DFT results

## La3Ni2Ge2 (space group #71)
r2SCAN+rVV10 results
volume per atom: 23 A^3/atom